Compound, System, Method, Remark, log10 of the relative uptake rate on W(110) versus Si3N4 at 150 °C, log10 of the relative uptake rate on W(110) versus Si3N4 at 250 °C, log10 of the relative uptake rate on W(110) versus Si3N4 at 350 °C
"bare W(110) vs. amorphous Si3N4, NH2 and NH densities 4.3 and 4.3 nm⁻²", "initial uptake of tetrakis(dimethylamido)hafnium after the inhibitor butanal (100 Pa; a layer with a one-molecule gap in each cell wherever it stays), precursor partial pressure 10 Pa", transition-state theory on rev-vdW-DF2//r2SCAN+rVV10 (no better than guessing on published processes), "this method missed its lab check on sticking probabilities; first steps on ideal surfaces, not a film's selectivity; one patch of a glass that a learned potential made; the slab has a lower form; this approach missed its lab check on selectivity; uptake on W(110) may be too high", -3.7, -3.0, -2.5